Calculated properties

gaseous SnCl4(NCMe)⁺, doublet, cation of: (acetonitrile)tetrachlorotin by ωB97X-D3(BJ) -> shortest Sn-Cl distance (center to ligand) 2.247 Å, longest Sn-Cl distance (center to ligand) 2.515 Å, Sn-N distance 2.200 Å, smallest Cl-Sn-Cl angle 66 degrees, largest Cl-Sn-Cl angle 122 degrees, smallest Cl-Sn-N angle 90 degrees
LaRuSi3 (No. 107), r2SCAN-relaxed structure by PBEsol + Boltzmann transport with a constant mean free path (remark: the same calculation in r2SCAN missed its lab check) -> ordinary weak-field Hall coefficient at 295 K (negative if electron-like) (field along a) 1.05 ×10⁻¹⁰ m³/C, ordinary weak-field Hall coefficient at 295 K (negative if electron-like) (field along c) 1.66 ×10⁻¹⁰ m³/C, ordinary weak-field Hall coefficient at 295 K (negative if electron-like) (averaged over directions) 1.25 ×10⁻¹⁰ m³/C
polar o-phase (Pca21) Hf0.5Zr0.5O2 (111) layer between two grounded Cu (111) contacts, 6 cation layers thick, ordered alloy, fcc Cu strained to match the film, abrupt interfaces, single domain, polarization relative to cubic fluorite by RPBE on r²SCAN+rVV10 geometries (remark: the same calculation in r2SCAN+rVV10 missed its lab check; the electrode is strained by up to 5.7%; includes any change in the interface's bonding) -> change in the electron barrier on polarization switching (pointing away from the electrode minus toward it) 0.11 eV
aqueous cleavage of the In-O bond of [In(OH)3-OSi(OH)3]⁻ (a cluster model of a silicate of In) by H2O2 (keeping its O-O bond), 3 extra explicit H2O, [etchant] = 1 M, incoming ligand coordinates to the metal first by r²SCAN-D4/SMD//B3LYP-D4 (remark: this method missed its lab check; the change with temperature is unreliable; the metal has fewer neighbors than in many solids, so may react far more easily than its film; the metal may hold too few waters; ωB97M-V's barriers on metals are below measured ones; forms with a further bridge, which can be much lower, were left out) -> log10 of the Eyring rate per bond in s⁻¹ (80 °C, 1 mol/L of etchant) 7.7
the gas-phase dissociation CH3F → CH2F + H by B2GP-PLYP-D3(BJ)//ωB97X-D3(BJ) (remark: not checked against measurements) -> bond dissociation energy at 0 K 4.20 eV
isolated neutral C–Rb atom pair, lowest electronic state found, unrestricted calculation by scalar-relativistic Hartree-Fock (remark: unlike r2SCAN's) -> net number of unpaired spins (1.8 Å apart) 3
Ag (No. 225), decohesion between adjacent (110) planes by r2SCAN meta-GGA (remark: this method missed its lab check; leaves out plastic flow and lattice trapping) -> Griffith mode-I fracture toughness (lowest over the crack front's directions) 0.408 MPa m^0.5, Griffith mode-I fracture toughness (highest over the crack front's directions) 0.456 MPa m^0.5
adatom of H on free-standing monolayer WS2 (2H) under 2% biaxial tension by r²SCAN+rVV10 (remark: such values missed their lab check) -> transition level above valence band (0/-1) 1.69 eV, transition level below conduction band (0/-1) -0.22 eV, transition level relative to the vacuum level (0/-1) -4.12 eV
pristine Mo(110), reaction MoO2(acac)2 → C10H13MoO6* + H* (by C-H scission; MoO2(acac)2 = bis(acetylacetonato)dioxomolybdenum) at a full inhibitor layer of butanethiol (bound by BuSH → C4H9S* + ½ H2; 5.9 per nm²), less one molecule per cell,, A = 1.54 nm² per cell by optB88-vdW//r²SCAN+rVV10 (remark: not checked against measurements; a product has no bond to the surface, and might desorb) -> reaction energy (from the separated reactants to the adsorbed products) -0.17 eV
gaseous GaBr3(OMe2), name: tribromo(dimethyl ether)gallium by ωB97X-D3(BJ) -> Ga-Br distance (center to ligand) 2.285 Å, Ga-O distance 2.037 Å, smallest Br-Ga-Br angle 116 degrees, largest Br-Ga-Br angle 117 degrees, smallest Br-Ga-O angle 99 degrees, largest Br-Ga-O angle 102 degrees
CH3CH(CH3)N* on NiSi(010) (Ni/Si termination, cell with b < a < c) by rev-vdW-DF2 -> net Bader charge on the adsorbate -1.36 e, work function change on adsorption (one adsorbate per 1.16 nm²) -0.52 eV, highest harmonic wavenumber of the adsorbate 3014 cm-1
gaseous Ti(NHMe)(OMe)3⁻, doublet, anion of: trimethoxo(methylamido)titanium by ωB97X-D3(BJ) -> Ti-N distance 1.976 Å, shortest Ti-O distance (center to ligand) 1.911 Å, longest Ti-O distance (center to ligand) 1.938 Å, smallest N-Ti-O angle 100 degrees, largest N-Ti-O angle 111 degrees, smallest O-Ti-O angle 109 degrees
second TS of HF-promoted hydrolytic Si–O bond scission in aqueous Si(OH)F2-OSiH3 (a molecular model of SiO2), 3 further explicit waters, etchant at 1 mol/L, associative path; at this point: 3 H transfers by ωB97M-V/SMD//B3LYP-D4 -> Si-O Wiberg bond order (bond to the leaving group) 0.69, intrinsic atomic orbital charge on the central Si 1.97 e, intrinsic atomic orbital charge on the leaving O -1.03 e
reaction Rh(EtCp)(cod)* → Rh(cyclo[CH2CH2CHCHCH2CHCHCH])(EtCp)* + H* on Rh(211), cod: 1,5-cyclooctadiene by harmonic transition-state theory on RPBE//rev-vdW-DF2 (remark: the barrier may be far too high, as the path may not begin at the reactant's lowest pose; the reactant is unbound in this method, so this means little) -> log10 of the forward rate constant in s⁻¹ (200 °C) 3.0, log10 of the forward rate constant in s⁻¹ (300 °C) 4.6, log10 of the forward rate constant in s⁻¹ (400 °C) 5.8
splitting of the silicon–nitrogen bond of SiF2-NH in the SiF2NH(SiH2NH)2 ring, a molecular model of silicon nitride, through H3O⁺-mediated acid hydrolysis in water, 3 additional explicit water molecules, 1 M etchant, associative mechanism by r²SCAN-D4/SMD//B3LYP-D4 (remark: this method missed its lab check) -> Gibbs energy of the product complex relative to the separated reactants (25 °C) -57.0 kJ/mol
low-density amorphous structure of InGaZnO4 at 5.53 grams per cubic centimetre, Ga atom (bonded to 4 O; 3.80 Å from the defect) at interstitial H (charge -1; as H on metal; nearest metals Zn at 1.7 Å, Zn at 1.7 Å, Ga at 3.3 Å, Zn at 3.5 Å and In at 3.7 Å) by HSE06 on r²SCAN geometries (remark: such values missed their lab check; a learned potential made the glass; usually not the lowest form at this charge) -> quadrupole coupling C_Q of ⁷¹Ga -11.5 MHz
elementary step Mo(NH3)(CO)* → Mo(CO)* + NH3* on the Mo/N termination of β-Mo2N(001) by harmonic transition-state theory on RPBE//rev-vdW-DF2 -> log10 of the forward rate constant in s⁻¹ (200 °C) 0.4, log10 of the forward rate constant in s⁻¹ (300 °C) 2.5, log10 of the forward rate constant in s⁻¹ (400 °C) 4.0
SiGe (F-43m) with Pb on 6.25% of the Si sites (1.5×10²¹ cm⁻³), ordered alloy, periodic array of neutral dopants, at the undoped r2SCAN lattice, no spin-orbit coupling by r2SCAN meta-GGA (remark: the same calculation in HSE06 missed its lab check) -> theoretical change in the band gap on doping (between the host-like band edges) -0.101 eV
β-Ga2O3, C_O, most favourable atomic arrangement for each defect charge by HSE06 hybrid DFT (remark: the supercell may bias an open shell's anisotropy; not checked against measurements) -> lowest principal value of the elastic dipole (positive if it expands the crystal) (charge -1, Fermi level at the valence band top) 3.2 eV, middle principal value of the elastic dipole (positive if it expands the crystal) (charge -1, Fermi level at the valence band top) 6.8 eV, highest principal value of the elastic dipole (positive if it expands the crystal) (charge -1, Fermi level at the valence band top) 10.5 eV
gas-phase reaction e + HCNH → HNC + H⁺ + 2e, parent molecule: iminomethyl radical by ωB97M-V//ωB97X-D3(BJ) (remark: not checked against measurements) -> thermochemical threshold energy at 0 K 14.76 eV
wurtzite CdSe, As_Se, using elemental reference phases for the atomic chemical potentials by rev-vdW-DF2 with HSE06 band edges (remark: not checked against measurements) -> formation energy with Fermi level in mid gap 2.02 eV, most stable charge with Fermi level in mid gap -1 e
gaseous NbOCl3⁺, doublet, cation of: trichlorooxoniobium by ωB97X-D3(BJ) -> zero-point energy 0.178 eV, lowest harmonic wavenumber 62 cm-1, highest harmonic wavenumber 736 cm-1
ZrO2 (polar orthorhombic Pca2₁) doped with Al on 6.25% of the cation sublattice and charge-balanced by vacancies on 1.56% of O sites, (111) film, biaxial strain ε = +2%, one Zr30Al2O63 quasirandom cell, lowest-lying unconstrained +P to −P path found, 32 f.u. by HSE06 on r²SCAN+rVV10 geometries (remark: the polar phase is strongly distorted) -> theoretical band gap (at the transition state) 5.0 eV
gaseous SbFBr2, name: dibromofluoroantimony by B2GP-PLYP-D3(BJ)//ωB97X-D3(BJ) (remark: not checked against measurements) -> vertical ionization energy 10.32 eV, adiabatic ionization energy 10.06 eV, vertical electron affinity 0.47 eV, adiabatic electron affinity 1.87 eV, anion vertical detachment energy 3.50 eV
amorphous SiO2 with 4.1 OH per 100 Å² of surface, reaction [C2H2N3]* + Ru(EtCp)2 → EtCp* + [C2H2N3]Ru(EtCp) (Ru(EtCp)2 = bis(ethylcyclopentadienyl)ruthenium) at a full inhibitor layer of 1,2,4-triazole (bound by triazole + OH* → C2H2N3* + H2O; 3.4 per nm²), cell footprint 1.45 nm², gas pressure set to 10 Pa by transition-state theory on optB88-vdW//r²SCAN+rVV10 (remark: not checked against measurements; a higher saddle may lie on the way; from a constrained structure, not a true saddle; one patch of a glass that a learned potential made; the slab has a lower form; with estimated vibrations) -> Arrhenius activation energy of the reaction from the adsorbed state (250 °C) 3.06 eV, log10 of the rate constant of the reaction from the adsorbed state in s⁻¹ (250 °C) -18.5, log10 of the reaction probability per collision (250 °C) -28.0
amorphous indium gallium zinc oxide with an atomic ratio of In:Ga:Zn = 10:1:1, In atom (bonded to 6 O at 2.08 to 2.32 Å), non-defective cell, melt-quench realization 2 by r2SCAN meta-GGA (remark: such values missed their lab check, which had only other elements; a learned potential made the glass) -> quadrupole coupling C_Q of ¹¹⁵In 250 MHz, field-gradient asymmetry η 0.75
amorphous Al2O3 sandwiched between TaN(001) electrodes with 4.8 additional O atoms/nm², O atom (bonded to 2 Al at 1.74 to 1.79 Å and 1 Ta at 2.09 Å; 1.9 Å into the amorphous Al2O3 from the electrode's outer plane) in a stack by LAK ΔSCF on r²SCAN geometries (remark: atoms' shifts narrowly missed their lab check; one small model of the interface; the stack has a lower, rebuilt form; the shift's zero is unsure by a few tenths of an eV) -> core-level O 1s binding-energy shift (relative to the mean line 3 to 5.5 Å from the metal in the amorphous Al2O3) -0.39 eV
clean gold (111) surface, ordered monolayer of the thiol C12H10S (R-SH → RS* + ½ H2, R = biphenyl-4-yl), 3.92 molecules/nm², 2 per cell by optB88-vdW on rev-vdW-DF2 geometries (remark: not checked against measurements; without the metal adatoms that real thiolates bind; without the herringbone reconstruction) -> reaction energy per molecule (from the uncoated surface and the gas, negative if favourable) -1.38 eV
Si–Si bond cleavage in the silicon cluster model Si(SiH3)(OH)2-SiH3 by HF2⁻ in the presence of NH4⁺ in aqueous solution, reactants plus 3 explicit H2O, preformed etchant complex conc. 1 M, associative mechanism by r²SCAN-D4/SMD//B3LYP-D4 (remark: this method missed its lab check) -> Gibbs energy barrier at 25 °C (largest rise from the reactants or any minimum reached first) 53.0 kJ/mol, log10 of the Eyring rate per bond in s⁻¹ (25 °C, 1 mol/L of preassociated etchant) 3.5
the reaction Ta(NH)Br2* → TaBr2* + NH* on N-terminated ε-TaN(10-11) by r²SCAN+rVV10//rev-vdW-DF2 (remark: the same calculation in rev-vdW-DF2 missed its lab check; the saddle has no imaginary mode on a rigid slab) -> activation barrier from the adsorbed reactant 1.13 eV
bare Cu2O(111) surface, ordered monolayer of the carboxylic acid C12H24O3 (R-COOH → RCOO* + H*, R = 11-hydroxyundecyl, H* on a surface anion), 4.84 molecules/nm², 3 per cell by optB88-vdW on rev-vdW-DF2 geometries (remark: this kind of calculation missed its lab check; such changes were mostly too negative; a non-stoichiometric surface may be more stable; not every molecule is bonded to the surface; protons moved, so the layer isn't quite the equation's product; includes a rearrangement of the surface) -> change in work function on coating (the step in the vacuum level, with no band bending) -1.01 eV
reaction RuCp2* → Ru(cyclo[CCHCHCHCH])(Cp)* + H* on Ru(0001) precovered with 10.1 O per nm², in-plane cell area 1.59 nm² by r²SCAN+rVV10//rev-vdW-DF2 (remark: the same calculation in rev-vdW-DF2 missed its lab check on clean surfaces' barriers; includes a transfer of charge that depends on the cell, and is probably overstated; the barrier may be too low, as DFT didn't follow the whole path; the top lies below the separated reactants or products) -> activation barrier from the adsorbed reactant -0.04 eV